Q: What does LDA on r²SCAN+rVV10 geometries give for a free-standing (110) film of 3 cation layers cut from monoclinic (P21/c) HfO2 (bare) (remark: not checked against measurements; it may have no barrier to the lower form; only metastable)?
A: The surface formation energy (mean of both faces) is 2.11 J/m², the ΔE vs. bulk monoclinic (P21/c) is 1660.3 meV per cation and the magnitude of the vacuum potential step across the slab is 0.09 eV.

Task: estimate the r²SCAN+rVV10 result for a free-standing (001) slab of polar orthorhombic (Pca21) ZrO2 with 6 cation layers (c as polar axis, positive polar surface functionalized with NH2⁻ and negative one with H⁺, areal density 1 per 27 Å² each) (remark: not checked against measurements).
Answer: surface formation energy (mean of both faces, relative to the crystal and free NH3 at 0 K) 1.58 J/m², energy measured from the monoclinic (P21/c) bulk and a reservoir of free NH3 at 0 K 473.5 meV per cation and E(parent bulk) − E(monoclinic P21/c bulk) 34.8 meV per cation

Task: estimate the r²SCAN+rVV10 result for an unsupported 8-cation-layer Hf0.5Zr0.5O2 (110) slab cleaved from the tetragonal P42/nmc phase (indexed with a = 3.6 Å, b = 3.6 Å, c = 5.2 Å, alternating Hf/Zr layers, coverage of 2 H2O per 26 Å² surface cell on each side) (remark: this method missed its lab check; it may have no barrier to the lower form; only metastable).
Answer: surface formation energy (mean of both faces, relative to the crystal and free H2O at 0 K) -0.24 J/m² and reaction energy per H2O taken up by the bare film (negative if exothermic) -1.883 eV